Simulation summary

HISS gives tetragonal Cl4HNa5(100) [I4/mmm] (7.8 Å film) a VBM depth below vacuum of 6.30 eV.

HSEsol predicts that cotunnite-type F2Mn(001) (13.7 Å film) (remark: not the ground state) has a VBM depth below vacuum of 7.52 eV.

HSE06 hybrid DFT gives tetragonal Cu2F8Zr(101) [I422] (4.7 Å film) a VBM depth below vacuum of 9.21 eV.

GGA-PBEsol gives hexagonal CaHgO2(11-20) [P63/mmc] (5.3 Å film) a VBM depth below vacuum of 4.55 eV.

rSCAN gives the (110) surface of CsBaIrH6 [F-43m] (11.7 Å film) a VBM depth below vacuum of 4.23 eV.

GGA-PBEsol predicts that rhombohedral As5GaIn4(11-20) [R3m] (6.4 Å film) has a VBM depth below vacuum of 4.95 eV.

r2SCAN meta-GGA gives tetragonal BiIn2Sb(110) [I-42d] (9.4 Å film) a VBM depth below vacuum of 4.53 eV.

optB88-vdW predicts that tetragonal As2Ga5PSb2(100) [I-4m2] (4.1 Å film) has a VBM depth below vacuum of 4.96 eV.

HSE06 hybrid DFT predicts that the (100) surface of H2MnOCl2 [Pnma] (13.3 Å film) has a VBM depth below vacuum of 6.89 eV.

GGA-PBEsol gives monoclinic AlAsGeSr2(010) [P21/m] (12.8 Å film) a VBM depth below vacuum of 3.31 eV.

DFT-LDA gives the (11-20) surface of Rb2HfF6 [P-3m1] (12.2 Å film) a VBM depth below vacuum of 8.12 eV.

HSE06 hybrid DFT predicts that trigonal Cs2S3TeY2(11-20) [P3m1] (6.2 Å film) has a VBM depth below vacuum of 4.11 eV.